Calculated properties

formula; symmetry; functional; result
cubic AuLaSn; F-43m; HSE06 hybrid DFT; calculated band gap 0.32 eV
monoclinic FO4Sb3; P2/c; r2SCAN meta-GGA; mean electron mass 1.00 electron masses